crystal; symmetry; system; functional; calculated band gap [eV]
SrScAgTe3; P2_1/m; -; HSE; 1.05
ZrAuAl2; Cmcm; (100) surface, 10.2 Å film; HISS; 0.00